crystal & system & method & remark & transition-state level on the energy profile, with the gas-phase reactant as zero [eV] \\
\hline
reaction HI* → H* + I* on Rh(111) precovered with 1.9 (EtCp) per nm² & 1.57 nm² cell & rev-vdW-DF2 & this method missed its lab check on clean surfaces' barriers; any barrier to entering the layer is left out; the saddle is mainly another motion than the bond's breaking & -0.47 \\
elementary step CH3OH* → CH2OH* + H* on F-covered Ru(0001) with 11.8 preadsorbed F atoms per nm² & 1.02 nm² cell & optB88-vdW//rev-vdW-DF2 & the same calculation in rev-vdW-DF2 missed its lab check on clean surfaces' barriers; the barrier may be too high, as the path starts above the reactants' lowest state; any barrier to entering the layer is left out & 0.11 \\
elementary step NH3* → NH2* + H* on I-covered Mo(110) with 6.2 preadsorbed I atoms per nm² & 1.12 nm² cell & r2SCAN+rVV10//rev-vdW-DF2 & the same calculation in rev-vdW-DF2 missed its lab check on clean surfaces' barriers; any barrier to entering the layer is left out & 0.09 \\
reaction Ir(cod)(Cp)* → Ir(cyclo[CCHCHCHCH])(cod)* + H* on Ir(111) precovered with 7.4 O per nm² & 1.61 nm² cell, cod: 1,5-cyclooctadiene & rev-vdW-DF2 & this method missed its lab check on clean surfaces' barriers; the barrier may be too high, as the path starts above the reactants' lowest state; any barrier to entering the layer is left out & -0.64 \\